Computed values

With r2SCAN meta-GGA, we obtain for NbRu6Al5 [Cmmm, No. 65] a stiffness coefficient c44 of 128 GPa, a stiffness coefficient c55 of 121 GPa and a stiffness coefficient c66 of 107 GPa.

Calculations on LaCdTl [P6_3/mmc, No. 194] with r2SCAN meta-GGA (remark: metallic, and in good metals electrons carry most of the heat) yield a B/G of 1.61, a longitudinal sound velocity v_L of 3.31 km s⁻¹, a sound velocity v_T (shear mode) of 1.93 km s⁻¹, an average elastic wave velocity v_m of 2.14 km s⁻¹, a Θ_D of 209 K and a minimum lattice thermal conductivity of 0.43 W m⁻¹ K⁻¹.

Calculations on SrNpO2(SeO3)2 [P-1, No. 2] with r2SCAN meta-GGA yield an electron effective mass along the b axis of 7.7 m₀.

Calculations on HfFe4Sb [F-43m, No. 216] with r2SCAN meta-GGA yield a real part ε_1 of the complex permittivity for 633 nm light of 5.9 and an imaginary dielectric function ε_2(633 nm) of 28.

With r2SCAN meta-GGA, we obtain for Zn6Ga8Al [P-31m, No. 162] a Zn-site V_zz of 2.76 ×10²¹ V/m², an asymmetry parameter of the electric field gradient at Zn of 0.30, an absolute value of eQV_zz/h at the zinc nucleus of 8.13 MHz, a Zn NQR frequency ν_NQR (highest line) of 2.40 MHz, an Al-site V_zz of 1.56 ×10²¹ V/m² and an asymmetry parameter of the electric field gradient at Al of 0.00.

With r2SCAN meta-GGA, we obtain for Y3Zn2In4 [C2/m, No. 12] a G-modulus of 47.9 GPa, an E of 117 GPa, a Poisson ratio of 0.22, a crystallographic density D_x of 6.75 g/cm³, an incompressibility K of 67.3 GPa and a universal anisotropy factor A_U of 0.41.

With r2SCAN meta-GGA, we obtain for Ni8Si2P [Immm, No. 71] a reflectance (λ = 450 nm) of 46 %, a reflectance (λ = 550 nm) of 56 %, a reflectance (λ = 633 nm) of 60 % and a reflectance (λ = 650 nm) of 61 %.

Calculations on LiNdP4N8 [Pnma, No. 62] with r2SCAN meta-GGA yield an average Bader charge of Li of 0.88 e, an average Bader charge of Nd of 2.20 e, an average Bader charge of P of 3.65 e and an average Bader charge of N of -2.21 e.

Calculations on lanthanum aluminum germanide (LaAlGe) [I4_1md, No. 109] with r2SCAN meta-GGA yield a small-sphere absorption in water over the 400–700 nm range of 14 μm²/μm³ and a small-sphere absorption in water over the 700–1350 nm range of 5.6 μm²/μm³.

Calculations on YGaTeO6 [P-31c, No. 163] with r²SCAN shifted to the HSE06 gap yield an ordinary refractive index at 589 nm of 1.89 and a refractive index n in the crystallographic c direction at λ = 589 nm of 1.86.

With r2SCAN meta-GGA, we obtain for Zr2GeAs3 [P-4m2] a formation energy from the elements of -0.89 eV/atom.

With r2SCAN meta-GGA, we obtain for YCu2Si2 [P4/nmm, No. 129] an imaginary dielectric function ε_2 (interband only) at 0.5 eV of 58, an imaginary dielectric function ε_2 (interband only) at 0.75 eV of 31, an imaginary dielectric function ε_2 (interband only) at 1 eV of 21, an imaginary dielectric function ε_2 (interband only) at 1.25 eV of 19, an imaginary dielectric function ε_2 (interband only) at 1.5 eV of 19 and an imaginary dielectric function ε_2 (interband only) at 2 eV of 18.

Calculations on Y2Au6Si3 [P-62m, No. 189] with r2SCAN meta-GGA yield a small-sphere absorption in water over the 400–700 nm range of 20 μm²/μm³ and a small-sphere absorption in water over the 700–1350 nm range of 4.2 μm²/μm³.

Calculations on lanthanum phosphate (LaPO4) [I4_1/a, No. 88] with r2SCAN meta-GGA yield an effective mass of electrons in the (001) plane of 40 m₀.

With r²SCAN+rVV10, we obtain for RaBrF [P4/nmm, No. 129] a conduction-band effective mass of 0.46 m₀.

With r²SCAN+rVV10, we obtain for Ba8PN3I4 [R-3m, No. 166] a V/N of 33.5 Å³ per atom.